Formula; Symmetry; System; Functional; Remark; Electron effective mass [m_e]
BaCaZr2O6; Fm-3m; -; DFT-PBE; -; 0.51
rhombohedral Ti2Pt2GeSi; #160; (11-20) in-plane biaxial strain of +1%; PW91; doubtful; 0.53
monoclinic TiPtS4; #10; -; PBE+D3(BJ); doubtful: the gap is so narrow that the bands may be inverted; 0.38
ZnPb2O3; -; 2D form; r2SCAN+rVV10; -; 0.50
rhombohedral ordered AlP0.5As0.5; #160; -; PBE+D3; -; 0.32
orthorhombic KLaZr2O6; #25; -; DFT (r2SCAN); doubtful; 0.72
monoclinic GaAlO3; #8; (001) in-plane biaxial strain of +1%; PBE+D3(BJ); -; 0.30
monoclinic ordered Ga1.5Al0.5O3; #8; -; DFT-PBE; -; 0.28
monoclinic TaNbSb2O10; #6; under biaxial strain of +2.4% in the (001) plane, other dimensions fixed; DFT-PBEsol; doubtful: the gap is so narrow that the bands may be inverted; 0.36
trigonal InGa5P6; #156; -; DFT (r2SCAN); -; 0.19
SiGe; Pm; +0.8% uniaxial strain along [010]; DFT-PBE; doubtful: the gap is so narrow that the bands may be inverted; 0.14
Mg2CdZn2O5; R3m; -1.5% uniaxial strain along [0001]; mBJ; -; 0.51